Calculated properties

compound  symmetry  case  functional  remark  theoretical bandgap [eV]  experimental value
PtIrTaW  No. 25  at 4 gigapascals  PBE  -  0.0  -
CuF2  No. 61  [100] axis strained by +1%, remaining dimensions unchanged  HSEsol  -  4.8  -
AlGaIn2N4  No. 156  (0001) biaxial strain, ε∥ = +1%, ε⊥ = 0  PBE  -  0.5  -
Cs3Cl2Br  No. 187  -  PBE+D3  -  4.4  -
Ba2SiNbS6  No. 164  -  PBE  -  0.0  -
RbGeBr2I  No. 123  at 2 gigapascals  HSE06  -  0.3  -
PbTi3  No. 194  -  LDA (VWN)  -  0.0  -
InTe2  No. 164  (001) plane strained biaxially by -1%  PW91  -  0.0  -
GeSi7  No. 12  (010) plane strained biaxially by +1.5%  PBEsol  -  0.3  -
WAs  No. 109  in the TaAs lattice  r2SCAN  -  0.0  -
SnHfSi2O8  C2  on the lattice of SnGeSi2O8  HSE06@PBE  -  5.2  -
BaPbTi2O6  Fm-3m  -  B3LYP  -  3.4  -
SnVS4  -  nanosheet, ε_biax = +1% in plane  r2SCAN  -  0.0  -
Al2CoRu  No. 99  -  PBEsol  -  0.0  -
Na2LiS3  Amm2  -  PBE  -  0.6  -
SnWO5  Cc  -  MS2  -  1.6  -
TmN  Fm-3m  -  PBE  -  0.0  -
SnGe2SiO8  No. 6  -  HSE06@PBE  -  3.6  -
IrAl5  R-3c  on the lattice of CoAl5  BLYP  -  0.0  -
ScLuSi2O7  No. 5  (010) plane strained biaxially by +1.6%  B3LYP  -  6.9  -
Si3Ge5  No. 25  (100) plane strained biaxially by -0.75%  LDA  -  0.2  -
PbSe  -  sheet  HSEsol  -  2.5  -
GaLiO2  No. 92  in the LiInO2 lattice  HSE06  -  4.4  unstrained GaLiO2 (Pna21): band gap = 5.2 eV
Hf2ZrS3Se3  P3m1  -  rev-vdW-DF2  doubtful: the gap is so narrow that the bands may be crossed or inverted  0.1  -
ZrHfO4  No. 164  +4.5% shear, axes [1-100] and [11-20]  HSE06@PBE  -  6.0  -
In2GeSiO7  No. 8  under uniaxial strain of -1% in the [010] direction  PBEsol  -  2.5  -
ScBiO3  No. 99  -  PBE  -  1.2  -
BiInSe3  -  sheet  r2SCAN  doubtful: the k-points may have missed a band edge, or a crossing of bands  0.3  -
ZnSiN2  R-3m  +3.6% shear strain between [0001] and [11-20]  PBE  -  1.9  -
HfO2  No. 141  in the TiO2 lattice  PBE0  -  6.9  unstrained HfO2 (phase not stated): band gap = 5.8 eV (approximate)
GeBi2Sb2Te7  P3m1  +2.25% shear strain between [1-100] and [0001]  HSE06@PBE  doubtful: the step to a band edge, which was taken from another method's bands, may not hold here  0.5  -
Si3Sb4  P63/m  -3% uniaxial strain along [1-100]  PBEsol  -  0.0  -